compound	symmetry	case	functional	E_vac − E_F [eV]
Hf2TaIr	P4/mmm, #123	(110) surface, 9.2 Å thick film	r2SCAN	4.21